Calculated properties

crystal & symmetry & case & functional & remark & result \\
\hline
P-substituted Σ5 (210)[001] STGB (Ru site) of CsCl-type RuAl & - & segregant areal density 2.51 nm^-2 & r2SCAN & the solute changed the boundary's structure & shortest P–Ru interatomic distance 2.30 Å; shortest P–Al interatomic distance 2.73 Å; dilation normal to the GB plane relative to the clean GB -0.03 Å \\
Ru$_2$Al$_3$ & I4/mmm & bound P–vacancy pair, with the vacancy on the Ru site,, P coordination: 4 Ru + 5 Al, one Al atom shifted from Al site to Ru site & r2SCAN & - & minimum P-Ru distance 2.36 Å; minimum P-Al distance 2.67 Å; distance from P to the nearest ideal Al lattice site (vacant) 0.15 Å \\